Simulation summary

Q: What does PBEsol give for a neutral Zn-on-Pt antisite (site 3 of 3) in Pt5PdZn2 (Pbam) (32-atom cell, from the pure elements)?
A: The E_f is -0.68 eV.

Q: What does r2SCAN give for the tetragonal Ba2SrZn (110) surface (P4mm) (5.7 Å film)?
A: The electron work function is 2.41 eV.